Formula  Space group  Case  Theory  Defect formation energy [eV]
Al₄Ga₃P₇  R3  neutral P on the Al site (site 2 of 2), pure-element reservoirs, 28-atom supercell  GGA-PBEsol  3.0
Ba₆S₈Zr  Fm-3m  neutral Ba-site vacancy, pure-element reservoirs, 30-atom supercell  r2SCAN+D3(BJ)-ATM  7.9